| formula | symmetry | case | functional | result |
|---|---|---|---|---|
| La2PtAl3 | R-3m | at 0.5 gigapascals | r2SCAN+SOC | density of states within about 0.2 eV of the Fermi energy 0.501 states/eV per atom |
| IrCoAl2 | Fm-3m | cell parameters taken from IrRhAl2 | r2SCAN+rVV10 | density of states within about 0.2 eV of the Fermi energy 0.343 states/eV per atom; Fermi-surface average of vF 6.118 10⁵ m/s; spin polarisation in the vicinity of the Fermi level 37.24 %; highest spin moment of any atom 0.877 μB |
| Y3TiN4 | Cmmm | - | PBEsol | density of states within about 0.2 eV of the Fermi energy 0.191 states/eV per atom; G_VRH 141.0 GPa; polycrystalline Young's modulus (Hill) 340.5 GPa; Hill-averaged Poisson ratio 0.207; isotropic aggregate VP 7.989 km/s; transverse elastic wave velocity in the polycrystal 4.854 km/s |
| Fe2CoPd2Ni | P4mm | - | r2SCAN+rVV10 | density of states within about 0.2 eV of the Fermi energy 0.832 states/eV per atom; spin polarisation in the vicinity of the Fermi level -67.59 %; highest spin moment of any atom 3.193 μB |
| Co4HfNbSi4 | Cmmm | ε_[100] = +1.6%, uniaxial | PBEsol | density of states within about 0.2 eV of the Fermi energy 0.504 states/eV per atom; E_strain 3.337 meV/atom; tension-positive uniaxial stress 5.035 GPa |
| BaCu2InS4 | I222 | - | r2SCAN+SOC | density of states within about 0.2 eV of the Fermi energy 0.417 states/eV per atom |
| Ge3Si2C | P3m1 | biaxial ε∥ = -1%, (10-10) plane | LDA | density of states within about 0.2 eV of the Fermi energy 0.093 states/eV per atom; E_strain 2.476 meV/atom; average in-plane stress (tensile positive) -2.140 GPa |
| Zr4CN | Cmmm | biaxial ε∥ = -1%, (010) plane | TM | density of states within about 0.2 eV of the Fermi energy 0.606 states/eV per atom; average in-plane stress (tensile positive) -3.880 GPa |